Computed values

Calculations on dimethylaluminium chloride adsorbed on adsorbate-free InP(110) (associative (non-dissociative) adsorption at 0.68 nm⁻²) with r2SCAN+rVV10 yield a surface preparation energy (distortion to the adsorption geometry) of 0.29 eV, an adsorbate contribution to the deformation energy of 0.78 eV, an interaction energy of the deformed adsorbate and surface of -2.94 eV and a nonlocal dispersion contribution to the adsorption energy of -0.35 eV.
With PBE0-D3(BJ)//ωB97X-D3(BJ), we obtain for the gas-phase dissociation SH(NEtMe) → SH + NEtMe (remark: not checked against measurements) a bond cleavage energy at 0 K of 2.42 eV.
With DD-r2SCAN, we obtain for the (O_P + Zn_Ga) complex in zincblende GaP (total spin moment of 1 μB in the -1 charge state and 0 μB in the -2 charge state) (remark: one charge is never the lowest (negative U); the pair isn't bound at some charges; one vibration describes it poorly; such values missed their lab check) a mean number of phonons emitted (Huang–Rhys factor) on relaxing in charge state -1 from the charge -2 geometry of 72, an accepting-mode phonon energy ħΩ for charge state -1, along the -1/-2 configuration coordinate of 17 meV, a mean number of phonons emitted (Huang–Rhys factor) on relaxing in charge state -2 from the charge -1 geometry of 22, an accepting-mode phonon energy ħΩ for charge state -2, along the -1/-2 configuration coordinate of 20 meV and a PL band width W(0 K) for hole capture by the -2 state of 0.20 eV.
With HSE06 on r2SCAN geometries, we obtain for an In atom (bonded to 5 O at 2.01 to 2.53 Å) in amorphous phase of In-Ga-Zn-O with 5:1:3 cation stoichiometry (quenched structure 4, no defects) (remark: such values missed their lab check, which had only other elements; a learned potential made the glass) a ¹¹⁵In C_Q of 198 MHz.
Calculations on the second transition state in the aqueous cleavage of the B-N bond of B(OH)2-NHB(NH2)2 (a cluster model of boron nitride) by acid hydrolysis with H3O⁺ (3 further explicit waters, etchant at 1 mol/L, associative path; at this point: H transfer) with B3LYP-D4/C-PCM yield a r(B–N_leaving) of 1.625 Å and a magnitude of the imaginary vibrational frequency of 304 cm^-1.
With transition-state theory on optB88-vdW//r2SCAN+rVV10, we obtain for the reaction C7H5O* + H2O → benzaldehyde + OH* at a full inhibitor layer of benzaldehyde (bound by benzaldehyde → C7H5O* + ½ H2; 2.0 per nm²) on clean W(110) surface (1.48 nm² supercell, gas pressure 10 Pa) (remark: r2SCAN+rVV10 missed its lab check on layers' densities and losses) a log10 kr (reverse reaction, kr in s⁻¹) at 250 °C of 1.6, an activation energy from the local Arrhenius slope for gaseous product desorption at 250 °C of 4.08 eV, a log10 of the desorption rate constant of the gaseous product in s⁻¹ at 250 °C of -18.5 and a log10 of the reaction probability per impingement at T = 250 °C of -23.9.
With r2SCAN+rVV10, we obtain for the reaction O-H* + AlCl3 → O-AlCl2* + HCl (first ligand exchange) on hydroxylated α-Al2O3(0001) with 15.3 bridging OH/nm² (periodic surface cell, 1.37 nm²) a net Bader charge of the reacting H atom at the saddle point of 0.44 e, a net Bader charge of the reacting Al atom at the saddle point of 2.54 e and a net Bader charge of the reacting Cl atom at the saddle point of -0.52 e.
Calculations on an H atom in an interstitial position near the boundary between orthorhombic Hf0.5Zr0.5O2(100) and amorphous SiO2 (4.1 Å into the orthorhombic Hf0.5Zr0.5O2 from interface 1, bonded to 1 O at charge +1, bonded to 1 Hf + 1 Zr at charge -1, Fermi level at the VBM of orthorhombic Hf0.5Zr0.5O2, against H2 molecules) with DFT-r2SCAN (remark: one site in one model; not checked against measurements) yield a defect formation energy in charge state +1 of -1.92 eV and a defect formation energy in charge state -1 of 4.21 eV.
With transition-state theory on optB88-vdW//r2SCAN+rVV10, we obtain for the reaction RuO4 → RuO3* + O* at a full inhibitor layer of 1,2,4-triazole (bound by triazole → C2H2N3* + ½ H2; 5.6 per nm²), less one molecule per cell, on bare TiN(100) (1.78 nm² cell, gas at 10 Pa) (remark: not checked against measurements; from a constrained structure, not a true saddle; the product can fall back, so it assumes a further step that takes 1 s; with estimated vibrations) a log10(r_net / s⁻¹) per site at 150 °C, competing reactions neglected of -5.5, a log10(r_net / s⁻¹) per site at 250 °C, competing reactions neglected of -4.2 and a log10(r_net / s⁻¹) per site at 350 °C, competing reactions neglected of -3.4.
Calculations on an O vacancy in amorphous In-Ga-Zn oxide (In:Ga:Zn = 1:1:2) with HSE06 (relaxed in HSE06) (remark: a learned potential made the glass; not checked against measurements; the RPA puts such levels lower in energy) yield a standard deviation across samples of the thermodynamic (+2/0) transition level, each charge state at its most stable site of 0.15 eV.
Calculations on the gas-phase dissociative electron attachment e⁻ + SiF3Br → SiF2Br + F⁻ with CCSD(T)//ωB97X-D3(BJ) (remark: not checked against measurements) yield a thermochemical threshold at 0 K of 3.55 eV.
With r2SCAN+rVV10//PBE0-D3(BJ), we obtain for the gas-phase reaction Al(MeCp)(CH3)2 → AlH(CH3)2 + cyclo[C(CH2)CHCHCHCH] (remark: the same calculation in ωB97M-V missed its lab check on main-group barriers; the saddle lies below the separated products; a bond opens before this saddle, over an unknown barrier) an activation enthalpy at 298 K (one step) of 168.5 kJ mol⁻¹.
With ωB97M-V//ωB97X-D3(BJ), we obtain for gaseous MoCl(OMe) (name: chloro(methoxo)molybdenum) a proportion of Mo 4d character in the vertically ionised molecular orbital of 51 %, a proportion of Mo 5s character in the vertically ionised molecular orbital of 23 %, a proportion of O 2p character in the vertically ionised molecular orbital of 13 %, a proportion of Cl 3p character in the vertically ionised molecular orbital of 6 %, a vacated-MO fraction outside the free atoms' occupied AO shells (vertical ionization) of 6 % and a root-mean-square (RMS) radius of the orbital from which the electron is removed in vertical ionization of 1.6 Å.
With r2SCAN+rVV10, we obtain for pseudomorphic Rh on Au(110) (remark: this method missed its lab check on wetting) an energy change per atom on transferring metal from its unstrained bulk to monolayer 1 (negative when it wets) of 1.18 eV, an energy change per atom on transferring metal from its unstrained bulk to monolayer 2 of 0.31 eV, a surface energy change Δγ at 1 ML, with the film metal referenced to its bulk of 1.59 J m-2, a per-atom atomization energy of the first adsorbed monolayer, to free atoms and the bare substrate of 4.61 eV and an energy change per atom on swapping the first monolayer with the substrate's outermost layer of -0.41 eV.
Calculations on CH2N* → CH2* + N* on the Si-terminated tetragonal MoSi2(112) surface with rev-vdW-DF2 (remark: the surface itself rearranges) yield a transition-state C–N bond length for the bond being broken of 1.82 Å, a ν‡ (magnitude of the imaginary frequency, fixed slab) of 572 cm^-1, a net atomic Bader charges summed over the adsorbate in the transition state of -2.10 e and a ΔZPE‡ (forward) of -0.07 eV.
With PBEsol on rescaled r2SCAN geometries, we obtain for a free-standing 0.55 nm diameter [110] nanowire of RuSi (Pm-3m) (8 atoms per repeat, as Ru4Si4) a DOS at EF of 0.763 states/(eV atom).